{"formula": "orthorhombic Se2Si", "xc": "PBEsol+D3(BJ)", "remark": "doubtful: it relaxed to a cell whose proportions differ from the given one's by over 8%", "bulk modulus [GPa]": 21}